Computed values

At the DFT (r2SCAN) level, B₂CNi₂U (space group I4/mmm, #139) shows a bulk resistivity times mean free path along the axis where the product is largest of 15.6 ×10⁻¹⁶ Ω m². At the r2SCAN+U+rVV10 level, CrF₅ (space group Pbcm, #57) shows an avg. Bader charge (Cr) of 2.47 e and an avg. Bader charge (F) of -0.49 e. At the r2SCAN+U level, NiO₃Ti (space group P1, #1) shows a conduction-band effective mass at 7° from the c axis of 11 m_0, an electron effective mass along a direction 23° from [11̄0] of 19 m_0 and an electron effective mass along a direction 17° from [110] of 36 m_0. According to DFT (r2SCAN), Hf₂MnNi₉ (space group P4/mmm, #123) has a distance between the nearest manganese and nickel atoms of 2.51 angstrom, a Ni–Ni nearest-neighbor distance of 2.51 angstrom and a distance between the nearest hafnium and nickel atoms of 2.59 angstrom. According to DFT (r2SCAN), AlCo₄ (space group I4/m, #87) has a net magnetization of 1.30 Bohr magnetons per atom. According to DFT (r2SCAN), Y4SnCSb (space group Cmcm) has a shear modulus G of 42.3 GPa, a Young's modulus of elasticity of 106 GPa, a ν of 0.26, a ρ of 5.57 g/cm^3, a modulus of hydrostatic compression of 72.5 GPa and a universal anisotropic index of 0.83. At the DFT (r2SCAN) level, Al₂AuCuSe₄ (space group I4̄2m, #121) shows an avg. Bader charge (Cu) of 0.43 e, an avg. Bader charge (Au) of 0.01 e, an avg. Bader charge (Al) of 2.20 e and an avg. Bader charge (Se) of -1.21 e. At the DFT (r2SCAN) level, Ga₂MnS₄ (space group I4̄2m, #121) shows an elastic constant C11 of 73.6 GPa, an elastic constant C12 of 52.7 GPa, an elastic constant C13 of 29.7 GPa, an elastic constant C33 of 63.0 GPa, an elastic constant C44 of 26.4 GPa and an elastic constant C66 of 53.1 GPa. According to r2SCAN with spin–orbit coupling, NaAuF6 (space group R-3) has a SOC-corrected r2SCAN band gap of 2.84 eV. According to DFT (r2SCAN), Gd₅OSn₃ (space group I4/mcm, #140) has a principal component of the electric field gradient at the oxygen site of -0.09 ×10²¹ V/m², an asymmetry parameter η of the O EFG tensor of 0.00, a magnitude of the O quadrupole coupling constant of 0.056 MHz and a highest-frequency O NQR line of 0.017 MHz. According to DFT (r2SCAN), O₅PRe (space group C2/c, #15) has an elastic constant C46 of 3.8 GPa. At the hybrid DFT (HSE06) level, Ba4PoSeI2 (space group P2/m) shows a computed VBM–CBM gap of 0.00 eV.